- Ga<sub>3</sub>In<sub>3</sub>P<sub>5</sub>As in Cm, no. 8, (1+1) SL: GFN1-xTB (tight binding) bulk modulus 69 GPa